Simulation summary

Sr3Pd2As2 (C2/m), (201) surface by DFT-r2SCAN → surface energy γ 0.7 J m-2
AsCoFe₂Te₅(100) (P1̄, No. 2) by r2SCAN+rVV10 → surface energy γ 0.6 J m-2
NbOCl₃ (niobium oxytrichloride) (Cc, No. 9), (201̄) face by r2SCAN+rVV10 → surface energy γ 0.2 J m-2
PbY₃(111) (Pm3̄m, No. 221) by DFT-PBE → surface energy γ 0.8 J m-2
LaRh(100) (Fm3̄m, No. 225) by DFT-PBE → surface energy γ 0.7 J m-2
IrOs(100) (Pmma, No. 51) by DFT-r2SCAN → surface energy γ 2.8 J m-2
Cs₂NbO₆V(102) (P2₁/m, No. 11) by r2SCAN+rVV10 → surface energy γ 0.3 J m-2
BeS₇W₂(111) (C2, No. 5) by r2SCAN+rVV10 (remark: may be polar) → surface energy γ 0.2 J m-2
ThPt5 (P6/mmm), (11-20) surface by r2SCAN+rVV10 → surface energy γ 1.9 J m-2
Pa₃Ta(111) (Pm3̄m, No. 221) by DFT-PBE → surface energy γ 1.5 J m-2
Ni₄SrTh₃(001) (Pmmn, No. 59) by r2SCAN+rVV10 → surface energy γ 0.4 J m-2
ilmenite-type CuO₃V(101̄1) (R3̄, No. 148) by r2SCAN+rVV10 → surface energy γ 1.0 J m-2
BaNiO₆Po(112̄2) (P312, No. 149), NSP calculation by r2SCAN+rVV10 (remark: may be polar) → surface energy γ 1.0 J m-2
AlCu₃Ga₄(101̄7) (R3̄m, No. 166) by DFT-r2SCAN → surface energy γ 1.0 J m-2
TlAcTe2 (Fm-3m), (111) surface, another cut by r2SCAN+rVV10 → surface energy γ 0.5 J m-2
A15 PtTi₃(221) by r2SCAN+rVV10 → surface energy γ 2.5 J m-2
B₂Ni₂Sr(103) (I4/mmm, No. 139), NSP calculation by DFT-r2SCAN → surface energy γ 1.3 J m-2
Si₂TbTc₂(116) (I4/mmm, No. 139) by DFT-r2SCAN → surface energy γ 1.8 J m-2
CCdTa₂(0001) (P6₃/mmc, No. 194) by r2SCAN+rVV10 → surface energy γ 1.9 J m-2
Dy₂NiSi₂(001) (Immm, No. 71) by DFT-r2SCAN → surface energy γ 1.6 J m-2
AlHV₃(211) (Pm3̄m, No. 221) by r2SCAN+rVV10 → surface energy γ 2.8 J m-2
GeVSe (P4/nmm), (001) surface by DFT-r2SCAN → surface energy γ 0.5 J m-2
hexagonal magnesium diboride(101̄3) by DFT-r2SCAN → surface energy γ 2.0 J m-2
Ni₂Sb₂Sr(105) (I4/mmm, No. 139), NSP calculation by r2SCAN+rVV10 → surface energy γ 0.8 J m-2
YB6 (Pm-3m), (211) surface by DFT-PBE → surface energy γ 1.9 J m-2
Ba₂InPd₂(112) (Immm, No. 71) by DFT-r2SCAN → surface energy γ 0.6 J m-2
LaLuMg₂(110) (Fm3̄m, No. 225) by DFT-r2SCAN → surface energy γ 1.0 J m-2
ReIr2 (I4/mmm), (103) surface by DFT-PBE → surface energy γ 2.6 J m-2
cotunnite-type calcium hydride(001) (Pnma, No. 62) by r2SCAN+rVV10 → surface energy γ 0.8 J m-2
AcIn₃(211) (Pm3̄m, No. 221), terminated at a different atomic plane by r2SCAN+rVV10 → surface energy γ 0.9 J m-2
B2 BePd(100) (Pm3̄m, No. 221) by DFT-PBE → surface energy γ 1.8 J m-2
CsGe₄Ir₄Li(001) (P4/mmm, No. 123) by DFT-PBE → surface energy γ 0.2 J m-2